Calculated properties

HSE06 run on α-Al2O3, defect pair of N replacing O and C replacing Al (N_{O}–C_{Al}), charge -1, spin 1/2, about C1 symmetry, nucleus: Al with 5 O at 1.76 to 2.08 Å and 1 N at 1.99 Å, 2.96 Å from the atom with the most spin (remark: this charge is never the stable one) finished: quadrupole coupling constant C_Q(²⁷Al) = -5.02 MHz, asymmetry parameter of the electric-field-gradient (EFG) tensor = 0.88, spin density integrated over the atom's Voronoi cell = 0.021 electrons, s-projected spin magnetization within the atom's PAW sphere = 0.007 electrons, site-projected net spin of p character (PAW sphere) = 0.008 electrons, atomic d spin population ρ_d (PAW sphere) = 0.003 electrons
DD-PBE0 on HSE06 geometries run on AlN, defect pair of an interstitial H atom and an Al vacancy defect (H_{i}–Vac_{Al}), charge +1, spin 3/2, about Cs symmetry, nucleus: Al with 4 N at 1.87 to 1.89 Å, 1.89 Å from the atom with the most spin, mean of 2 alike (remark: a state with opposed spins is lower; the ground state is unsure) finished: quadrupole coupling constant C_Q(²⁷Al) = 4.23 MHz, spin density integrated over the atom's Voronoi cell = 0.000 electrons